Simulation summary

rev-vdW-DF2//r²SCAN+rVV10 gives atomic O adsorbed on fluorinated MgO(111), with 13.1 bridging F per nm² (coverage of 1.09 nm⁻²) (remark: not checked against measurements; a bond of the surface opens) an adsorbate binding energy E<sub>b</sub> (more negative = stronger binding) of -0.91 eV and a ΔE<sub>ads</sub> relative to ½ O<sub>2</sub>(g) of 2.17 eV. RPBE//rev-vdW-DF2 predicts that the SiHCl<sub>3</sub>–TiSi<sub>2</sub>(131) adsorption system (Strukturbericht C54 substrate, Si/Ti termination, Miller indices in the a < b < c setting) (remark: the same calculation in rev-vdW-DF2 missed its lab check) has an adsorption energy ΔE<sub>ads</sub> (exothermic negative) of -0.01 eV and a formation energy referenced to gas-phase HCl, SiH<sub>4</sub> and H<sub>2</sub> of -2.15 eV. rev-vdW-DF2 gives HI adsorbed on the Si-terminated CoSi<sub>2</sub>(111) surface (remark: this method missed its lab check; some starts fell apart, so it may be short-lived) an adsorption energy ΔE<sub>ads</sub> (exothermic negative) of -0.30 eV. RPBE-D3//r²SCAN+rVV10 predicts that HfCl4 adsorbed on amorphous Si2N2O with 1.7 NH2, 3.4 OH and 3.4 NH per nm² (coverage 0.85 per nm², intact) (remark: not checked against measurements; one small patch, and a learned potential made the glass; the surface is metastable, as it has a lower form) has an adsorbate binding energy E<sub>b</sub> (more negative = stronger binding) of -1.48 eV. r²SCAN+rVV10 predicts that RuCpEt(CO)2 adsorbed on amorphous SiO2 with 4.1 OH per nm² (coverage 0.69 per nm², intact) (remark: this method missed its lab check; one small patch, and a learned potential made the glass; the surface is metastable, as it has a lower form) has an adsorbate binding energy E<sub>b</sub> (more negative = stronger binding) of -0.97 eV. RPBE-D3//r²SCAN+rVV10 gives SiHMe3 adsorbed on AlN(0001), with NH2 on three in four of the top Al atoms and NH3 on the rest (coverage 1.00 per nm², intact) (remark: not checked against measurements; the slab has an unscreened polarization field) an adsorbate binding energy E<sub>b</sub> (more negative = stronger binding) of -0.40 eV. optB88-vdW//rev-vdW-DF2 gives the CH<sub>3</sub>F adsorbate on the Al/Ni-terminated NiAl(110) facet (remark: the same calculation in rev-vdW-DF2 missed its lab check) an adsorption energy ΔE<sub>ads</sub> (exothermic negative) of -0.30 eV and a formation energy referenced to gas-phase CH<sub>4</sub>, HF and H<sub>2</sub> of 0.78 eV. rev-vdW-DF2//r²SCAN+rVV10 gives ZnEt2 adsorbed on bare α-Al2O3(0001) (non-dissociative adsorption, θ = 0.73 nm⁻²) (remark: not checked against measurements; at best metastable, as a reacted form is lower in r2SCAN+rVV10) an adsorbate binding energy E<sub>b</sub> (more negative = stronger binding) of -1.74 eV. RPBE-D3//r²SCAN+rVV10 predicts that atomic Cl adsorbed on zinc-blende ZnS(110), with one H2S for each top Zn, a third of them split into SH and H (coverage of 0.82 nm⁻²) (remark: not checked against measurements; the surface is metastable, as it has a lower form; at best metastable, as a reacted form is lower in r2SCAN+rVV10) has an adsorbate binding energy E<sub>b</sub> (more negative = stronger binding) of -1.26 eV and a ΔE<sub>ads</sub> relative to ½ Cl<sub>2</sub>(g) of 0.04 eV. rev-vdW-DF2 gives adsorbed WF<sub>5</sub> on Si-terminated tetragonal WSi<sub>2</sub>(112) (remark: this method missed its lab check; some starts fell apart, so it may be short-lived) an adsorption energy ΔE<sub>ads</sub> (exothermic negative) of -2.44 eV and a formation energy (reference species: W(s), HF(g), H<sub>2</sub>(g)) of -3.24 eV. rev-vdW-DF2 gives the Ni(CO)<sub>4</sub> adsorbate on a Ni/Si-terminated NiSi(010) slab (bulk axes b < a < c) (remark: this method missed its lab check) an adsorption energy ΔE<sub>ads</sub> (exothermic negative) of -1.56 eV and an E<sub>f</sub> (vs. Ni(s), CH<sub>4</sub>(g), H<sub>2</sub>O(g), H<sub>2</sub>(g)) of 6.59 eV. r²SCAN+rVV10//rev-vdW-DF2 predicts that adsorbed CH<sub>3</sub>CCH on Mo(111) (remark: the same calculation in rev-vdW-DF2 missed its lab check) has an adsorption energy ΔE<sub>ads</sub> (exothermic negative) of -3.50 eV and an energy of formation from CH<sub>4</sub>(g) and H<sub>2</sub>(g) of 1.81 eV. HSE06-D3//r²SCAN+rVV10 gives TiCl<sub>4</sub> on fluorinated β-phase Ga<sub>2</sub>O<sub>3</sub>(010) with terminal and bridging F densities of 2.9 and 8.7 nm⁻² (non-dissociative adsorption, θ = 0.73 nm⁻²) (remark: not checked against measurements; the surface is metastable, as it has a lower form) an adsorbate binding energy E<sub>b</sub> (more negative = stronger binding) of -1.47 eV. HSE06-D3//r²SCAN+rVV10 gives the HBr adsorption complex on an isolated two-dimensional WSe<sub>2</sub> single layer (non-dissociative adsorption, θ = 0.66 nm⁻²) (remark: not checked against measurements) an adsorbate binding energy E<sub>b</sub> (more negative = stronger binding) of -0.30 eV. ωB97M-V//r²SCAN+rVV10 predicts that SiH2(NMe2)2 adsorbed on hydroxylated monoclinic HfO2(-111), with 2.3 terminal OH and 2.3 bridging OH per nm² (non-dissociative adsorption, θ = 0.76 nm⁻²) (remark: not checked against measurements; a bond of the surface opens) has an adsorbate binding energy E<sub>b</sub> (more negative = stronger binding) of -1.56 eV. rev-vdW-DF2//r²SCAN+rVV10 predicts that HNMe2 adsorbed on fluorinated wurtzite ZnO(10-10), with 11.9 F per nm² (non-dissociative adsorption, θ = 0.75 nm⁻²) (remark: not checked against measurements; the surface is metastable, as it has a lower form; a bond of the surface opens) has an adsorbate binding energy E<sub>b</sub> (more negative = stronger binding) of -1.50 eV.